With HSE06, we obtain for H interstitial adjacent to the As-terminated GaAs(001)/Al2O3 interface (8.8 Å into the GaAs from interface 1, the upper As-terminated (001) face of GaAs against Al2O3, bonded to 1 As + 1 Ga at charge +1, bonded to 1 Ga at charge -1) (remark: one site in one model; shallow levels aren't counted) a most stable defect charge state with the Fermi energy at the valence-band maximum of GaAs of 1 e and a thermodynamically stable charge state at EF = E_CBM in GaAs of -1 e.